When Co on Al's site in wurtzite AlN (P63mc) (charge -2, spin 1, about C1 symmetry, nucleus: N with 4 Al at 1.88 to 1.90 Å, 3.14 Å from the atom with the most spin) is calculated with r²SCAN on HSE06 geometries (remark: in a test radical the isotropic part was over 25% off the all-electron value), the isotropic ¹⁴N hyperfine coupling a is 2.49 MHz and the axial ¹⁴N hyperfine coupling b (A∥ = a + 2b) is 0.42 MHz.